Formula  Space group  Method  Result
Ba2ZnSi  Amm2  r2SCAN  CIELAB lightness L* 70; CIELAB a* 0.00; b* (CIELAB color) -2; C* 2
Ba3InAlSi2  Imm2  r2SCAN  electric field gradient V_zz at In -6.10 ×10²¹ V/m²; EFG asymmetry (In) 0.85; magnitude of e²qQ/h at the In site 114 MHz; frequency of the uppermost In NQR line 17.8 MHz; electric field gradient V_zz at Al 0.67 ×10²¹ V/m²; EFG asymmetry (Al) 0.10